Simulation summary

Compound & Method & Result \\
\hline
hexagonal WC(10-10)/hexagonal NbN(10-10) interface & r²SCAN+rVV10 & shortest nearest-neighbour distance across the interface 2.26 angstrom; work function difference (WC minus NbN) -0.220 eV \\
cubic SrPd2(111)/rhombohedral Al2O3(0001) interface & r²SCAN+rVV10 & shortest nearest-neighbour distance across the interface 2.34 angstrom; interface dipole 0.467 eV \\
orthorhombic V3B4(001)/rhombohedral Ba3As2O8(0001) interface, lattice match 2 & r²SCAN+rVV10 & shortest nearest-neighbour distance across the interface 2.20 angstrom; interface dipole 4.43 eV \\
Pnma Ir3Si4(100) on P-3m1 SrMg2Bi2(10-11) & r²SCAN+rVV10 & shortest nearest-neighbour distance across the interface 2.72 angstrom; interface dipole 1.10 eV \\
WC-type MoP(10-10)/tetragonal PtS(101) interface & r²SCAN+rVV10 & shortest nearest-neighbour distance across the interface 2.22 angstrom; interface dipole 0.307 eV \\
cubic TaC(100)/tetragonal MgSiAs2(110) interface & r²SCAN+rVV10 & shortest nearest-neighbour distance across the interface 2.37 angstrom; interface dipole -1.30 eV \\
Im-3m Nb(110) on P-3m1 Nd2O3(0001) & r²SCAN+rVV10 & shortest nearest-neighbour distance across the interface 2.11 angstrom; interface dipole 2.00 eV \\
fcc Au(111)/tetragonal BaSe3(001) interface, lattice match 2 & r²SCAN+rVV10 & shortest nearest-neighbour distance across the interface 2.57 angstrom; interface dipole 0.0719 eV \\